Within r2SCAN, Ge7Si2C in R3m, No. 160 (P = 12 GPa) is found to have a volume per atom of 17.9 Å^3/atom.
Within rVV10, C26H10N4Se4 in P-1 is found to have a calculated energy band gap of 0.28 eV.
Within PET-OMat-S (machine-learned potential), Ru2PdNiSiGe3 in P1, No. 1 (P1 ordering, 17% unlike pairs) is found to have a ΔH_f of -0.35 eV atom⁻¹.
Within HSE06, SrY2S3 in P-3m1 (P-3m1 order with 17% unlike pairs) (remark: doubtful: it includes the strain energy of another functional's geometry) is found to have a ΔH_f of -2.20 eV atom⁻¹.
Within HSE06, Fe6Mg2SnPb3 in Imm2, No. 44 (P = 9 GPa) is found to have a volume per atom of 18.2 Å^3/atom.
Within r²SCAN+SOC, CdAl2O4 (cadmium aluminate) in Imma, No. 74 ((001) plane strained biaxially by +4.5%) is found to have a volume per atom of 11.1 Å^3/atom.
Within SOGGA, ZnSiO3 in Amm2 is found to have a Voigt–Reuss–Hill shear modulus of 42.91 GPa, an E_VRH of 113.9 GPa, a Poisson's ratio (Hill) of 0.327, a longitudinal sound speed in the polycrystalline material of 6.798 km s⁻¹ and a v_t (polycrystal) of 3.448 km s⁻¹.
Within HSE06, In4GaAsSb4 in Imm2, No. 44 ((001) plane strained biaxially by -0.8%) is found to have a calculated energy band gap of 0.20 eV.